{"compound": "cubic Y2O3", "space_group": "Ia-3", "system": "N on O's site, charge +3, spin 1, about C1 symmetry, nucleus: Y with 5 O at 2.15 to 2.30 Å and 1 N at 2.72 Å, 2.72 Å from the atom with the most spin", "method": "PBEsol on HSE06 geometries", "remark": "this charge is never the stable one; the isotropic part lacks core polarization", "isotropic hyperfine constant a of yttrium-89 [MHz]": -1.70, "anisotropic ⁸⁹Y hyperfine parameter b (A∥ = a + 2b) [MHz]": -1.05}